Computed values

Formula & Space group & Case & Theory & Remark & Result \\
\hline
clean Cu(111) & - & reaction C2H5O* → C2H5* + O* at a full inhibitor layer of ethanol (bound by EtOH → C2H5O* + ½ H2; 4.7 per nm²), A = 1.48 nm² per cell & transition-state theory on rev-vdW-DF2//r2SCAN+rVV10 & r2SCAN+rVV10 missed its lab check on layers' densities and losses; with estimated vibrations & log10[k₊ (s⁻¹)] for the forward reaction at 250 °C -1.5 \\
Al$_{13}$Ba$_{7}$ & P$\bar{3}$m1 & r2SCAN-relaxed structure & PBEsol + Boltzmann transport with a constant mean free path & not checked against measurements & orbital contribution to the transverse MR ratio (3-axis avg., B·λ = 100 T·nm) 2.9 %; orbital contribution to the transverse MR ratio (3-axis avg., B·λ = 1000 T·nm) 88 %; ordinary (orbital) longitudinal magnetoresistance averaged over three axes at a field–mean-free-path product of 100 T nm 0.94 %; ordinary (orbital) longitudinal magnetoresistance averaged over three axes at a field–mean-free-path product of 1000 T nm 11 % \\
gas-phase dissociative electron attachment e⁻ + ZnH(OMe) → ZnH + OCH3⁻ & - & - & CCSD(T)//ωB97X-D3(BJ) & not checked against measurements & thermochemical threshold E$_{th}$(0 K) 2.34 eV \\
ZnGaInO$_{4}$ & P2/m & substitutional yttrium on the gallium site, ordered-cation model, ground-state structure for each q & r2SCAN meta-GGA & not checked against measurements & relaxation volume of the defect with charge 0 13.3 Å3; slope of the defect formation energy versus biaxial strain in the (001) plane (tensile positive) for charge state 0 -67 meV/%; ∂E$_{form}$/∂ε for [100] uniaxial loading with free lateral relaxation, tensile strain positive, charge 0 -2 meV/% \\